formula & space group & case & functional & remark & calculated band gap E_g [eV] & measured \\
\hline
ThCr2Si2-type Fe2TbGe2 & - & - & PBEsol+DMFT & 4f levels left out & 0.00 & - \\
tetragonal Ga4AsP2Bi & P-42m, tetragonal & - & DFT (PBEsol) & - & 0.00 & - \\
Ge3Si6C & R3m & (11-20) surface, 5.6 Å film & hybrid DFT (HSE06) & - & 0.00 & - \\
rhombohedral AlGa2BAs4 & R3m, rhombohedral & (11-20) facet, 5.8 Å film & DFT (LDA) & - & 0.19 & - \\
triclinic Pt2MoSeS4Te & P1, triclinic & - & MS-B86bl & - & 0.30 & - \\
ReNi4 & I4/m & - & HISS+SOC & - & 0.00 & - \\
rhombohedral Hf4Te3SeH4I4 & R3m, rhombohedral & - & vdW-DF & - & 1.60 & - \\
triclinic Al3RhTi4 & P1, triclinic & - & HSE03 & - & 0.00 & - \\
trigonal SrCsSbBr6 & P312, trigonal & - & HSE12 & - & 4.15 & - \\
rhombohedral Zn3Mg2Se4Te & R3m, rhombohedral & (11-20) facet, 8.2 Å film & WC & - & 2.21 & - \\
tetragonal CuMnZr2 & P4/mmm, tetragonal & (110) facet, 4.5 Å film & PBEsol+SOC & - & 0.00 & - \\
cubic SnAuCu & F-43m, cubic & (110) facet, 4.3 Å film & HSEsol & - & 0.00 & - \\
tetragonal TlCs2Cl5 & I4mm, tetragonal & - & r2SCANh & - & 3.51 & - \\
Zr8Sc & - & thin (10-10)-oriented layer, about 7 Å thick ({11-20} on the underlying hexagonal axes), with Hf for the outermost Zr & hybrid DFT (HSE06) & - & 0.00 & - \\
Pt4Sn & I4/m & (100) surface, 9.4 Å film & hybrid DFT (HSE06) & - & 0.00 & - \\
Hf2Zr3N4 & P-3m1 & - & DFT (r2SCAN) & - & 0.00 & - \\
tetragonal Ag3Ti2 & P4/nmm, tetragonal & (110) facet, 4.7 Å film & PBEsol+DMFT & - & 0.00 & - \\
tetragonal InNbHf & I4mm, tetragonal & - & hybrid DFT (HSE06) & - & 0.00 & - \\
CrPdAs & Pnma & (010) surface, 7.5 Å film & hybrid DFT (HSE06) & - & 0.00 & - \\
tetragonal NiRhCaSi2 & I-4m2, tetragonal & (100) facet, 7.9 Å film & r2SCAN+rVV10 & - & 0.00 & - \\
tetragonal Rh3Nb2Mg & P4/mmm, tetragonal & - & BEEF-vdW & - & 0.00 & - \\
tetragonal AlAg2Pd2 & I4/mmm, tetragonal & (110) facet, 4.1 Å film & DFT (PBEsol) & - & 0.00 & - \\
tetragonal CaCs2F4 & I4/mmm, tetragonal & (001) facet, 14.7 Å film & DFT (LDA) & - & 5.28 & - \\
hexagonal Al2Rh & P-62m, hexagonal & (10-10) facet, 6.1 Å film & hybrid DFT (HSE06) & - & 0.00 & - \\
monoclinic AlGa2As3 & Cc, monoclinic & (010) facet, 10.4 Å film & hybrid DFT (HSE06) & - & 1.90 & - \\
Ge3Se2O4 & P1 & - & hybrid DFT (HSE06) & - & 2.62 & - \\
In5AlP6 & Pm & - & DSH & - & 1.74 & - \\
rhombohedral Ge2Te3 & R-3m, rhombohedral & ultrathin sheet, 1 layer & DFT (LDA) & - & 0.00 & - \\
monoclinic CuScSeS & Cm, monoclinic & - & DFT (LDA) & - & 0.71 & - \\
tetragonal ZnSe & P42/mnm, tetragonal & - & HSEsol & - & 2.42 & ZnSe (sphalerite, F-43m): band gap = 2.58 eV (at Γ) \\
tetragonal NiPtCo2 & I4/mmm, tetragonal & (100) facet, 5.4 Å film & HSE12s & - & 0.00 & - \\
hexagonal ZnRbP & P63/mmc, hexagonal & (11-20) facet, 4.1 Å film & DFT (r2SCAN) & - & 1.69 & - \\